DFT results

Q: What does HSE give for SrCo<sub>2</sub>In<sub>2</sub> in I4/mmm, No. 139 (using the SrIr<sub>2</sub>In<sub>2</sub> cell parameters) (remark: doubtful; without LO-TO splitting)?
A: The highest Γ-point phonon frequency is 293 1/cm.

Q: What does GGA-PBEsol give for In<sub>4</sub>AlPAs<sub>4</sub> in R3m, No. 160 (remark: without LO-TO splitting)?
A: The highest Γ-point phonon frequency is 354 1/cm.

Task: estimate the GGA-PBEsol result for Y<sub>8</sub>Si<sub>5</sub>C in I-4, No. 82 (remark: without LO-TO splitting).
Answer: highest Γ-point phonon frequency 356 1/cm

Task: estimate the GGA-PBEsol result for VSiW in I4mm, No. 107 (remark: doubtful: differences from other cells or methods may come from unequal k-meshes, smearings or other settings; without LO-TO splitting).
Answer: highest Γ-point phonon frequency 357 1/cm